DFT results

## orthorhombic Al$_4$GaN$_5$ (Imm2, No. 44)
PBEsol results
G$_{Hill}$: 116.5 GPa
Young's modulus (Voigt–Reuss–Hill average): 292.5 GPa
ν$_H$: 0.255
empirically estimated Vickers hardness: 17.59 GPa
v$_L$ (polycrystal): 9.585 km/s

## ScTiRu (P-62m)
r2SCAN results
E$_{form}$: -0.42 eV/atom

## tetragonal AgSb$_2$Sn (P4mm, No. 99)
PET-OMat-S (machine-learned potential) results
lowest zone-center optical phonon frequency (negative if imaginary): -32.29 cm⁻¹

## orthorhombic Au$_4$RbKCs$_2$Se$_4$ (Imm2, No. 44), -2% [100] uniaxial strain
r2SCAN results
longest Se bond length in the first coordination shell: 2.444 angstrom
average strain perpendicular to the loading direction: 0.073 %